{"compound": "nickel copper sulfide Ni₃Cu₃S₈", "space_group": "No. 166", "system": "V(Ni)⁰ defect, 28 atoms per supercell", "method": "r²SCAN+rVV10", "DOS within ~0.4 eV of E_F [states/eV per atom]": 0.637}
{"compound": "Ta4VN5", "space_group": "P-6m2", "system": "neutral Ta vacancy (site 2 of 2), 40-atom cell", "method": "r²SCAN+D3(BJ)", "DOS within ~0.4 eV of E_F [states/eV per atom]": 0.155, "spin polarisation in the vicinity of the Fermi level [%]": 9.25, "total magnetic moment per cell [μ_B]": 1.134, "max. atomic spin moment m_s [μ_B]": 0.393}
{"compound": "zirconium aluminum oxide Zr₃Al₂O", "space_group": "No. 213", "method": "optPBE-vdW", "DOS within ~0.4 eV of E_F [states/eV per atom]": 0.515}
{"compound": "Pt-Cu compound Pt₅Cu₇", "space_group": "No. 65", "method": "r²SCAN", "DOS within ~0.4 eV of E_F [states/eV per atom]": 0.597}
{"compound": "hafnium gallium carbide Hf₂GaC", "space_group": "No. 166", "method": "GGA-PBEsol", "DOS within ~0.4 eV of E_F [states/eV per atom]": 0.320}
{"compound": "HfTaSe₃Te", "space_group": "No. 156", "system": "I(Te) defect, 1 in every 4 substituted", "method": "vdW-DF2", "DOS within ~0.4 eV of E_F [states/eV per atom]": 0.358}
{"compound": "Ta-Nb compound Ta₆Nb₅", "space_group": "No. 12", "system": "V(Ta)⁰ defect (site 3 of 3), 33 atoms per supercell", "method": "HSE", "DOS within ~0.4 eV of E_F [states/eV per atom]": 1.077}
{"compound": "MoSiC2", "space_group": "P-4m2", "system": "Cr substituting for Mo, 25% Cr", "method": "GGA-PBEsol", "DOS within ~0.4 eV of E_F [states/eV per atom]": 0.558, "spin polarisation in the vicinity of the Fermi level [%]": -0.51, "total magnetic moment per cell [μ_B]": 2.751, "max. atomic spin moment m_s [μ_B]": 2.168}
{"compound": "AgSn₂TeSe₃", "space_group": "No. 166", "method": "optB88-vdW", "DOS within ~0.4 eV of E_F [states/eV per atom]": 0.407}
{"compound": "Ti-Nb-Mo-Pb compound Ti₈Nb₈Mo₁₅Pb", "space_group": "No. 71", "method": "r²SCAN+SOC", "DOS within ~0.4 eV of E_F [states/eV per atom]": 1.019}
{"compound": "Au", "space_group": "Fm-3m", "system": "Na substituting for Au, 1 in 27", "method": "r²SCAN+SOC", "remark": "doubtful", "DOS within ~0.4 eV of E_F [states/eV per atom]": 0.283}
{"compound": "bcc V", "system": "Y(V) defect, 1 in every 32 substituted", "method": "r²SCAN", "DOS within ~0.4 eV of E_F [states/eV per atom]": 1.530}